{"formula": "dissociative ionization of gas-phase SnFBr2 by electron impact to give SnFBr⁺ + Br + 2e⁻", "xc": "B2GP-PLYP-D3(BJ)//ωB97X-D3(BJ)", "remark": "not checked against measurements", "thermochemical threshold energy at 0 K [eV]": 11.36}